Simulation summary

Ti2TaMo3 (space group Cmmm) by EAM (force field) → incompressibility 193 GPa
ordered Ta0.25Nb0.75C (space group I4/mmm, #139) by PET-OMat-S (machine-learned potential) → formation enthalpy -0.6 eV atom⁻¹
LuAlBr4Cl2 (space group C2, #5) by r2SCAN+D3(BJ)-ATM+SOC (remark: doubtful) → harmonic average of the effective mass of holes over crystal directions 1.925 mₑ
In7As5Sb2 (space group I-4m2, #119) by GFN1-xTB (tight binding) (remark: without LO-TO splitting) → highest optical phonon frequency at Γ 232 cm-1
Sr2As2O2S3 (space group C2/m, #12) by DFT (PBEsol) (remark: doubtful) → average electron effective mass 0.38 mₑ
ordered Sn0.25Si0.75 (space group Cmcm, #63), -2% isotropic strain within the (001) plane by PET-OMAD-S (machine-learned potential) → volume per atom 23 Å3/atom
CuPtSn8 (space group C222, #21) by hybrid DFT (HSE06) → volume per atom 24 Å3/atom
Cd2SiO4 (space group I4/mmm, #139) by MACE-MPA-0 (machine-learned potential) → volume per atom 11 Å3/atom